Computed values

Task: estimate the r²SCAN+rVV10 result for AgSnSbSe3 (P3m1).
Answer: bulk modulus 57 GPa

Q: What does DFT-r2SCAN give for a (104) slab of tetragonal Al3Pd4Zn (P4/mmm, #123)?
A: The workfunction is 4.82 eV.

Q: What does DFT-r2SCAN give for monoclinic osmium digermanide (C2/m, #12)?
A: The mean atomic volume is 15.7 Å3/atom.

Task: estimate the DFT-r2SCAN result for MgBe2O3 (Imm2).
Answer: bulk modulus 182 GPa